Simulation summary

MoFeCa2O6 (P21/c) was studied in r2SCAN+U, where its theoretical density equals 4.73 g/cc.
Within r2SCAN+U, VAcO4 (P21/c) is found to have a bulk modulus K of 98 GPa.
the (20-1) Mn2CuO5 surface (C2/c) was studied in r2SCAN+U+rVV10, where its E_surf equals 1.48 J m-2.
The (001) surface of SmTiGe (I4/mmm) was studied in r2SCAN, where its E_surf equals 0.78 J m-2.